First-principles data

1. Cs2SnCl5I [I4mm], in the Cs2GeCl5I lattice: PBEsol+D3 computed band gap Eg 1.31 eV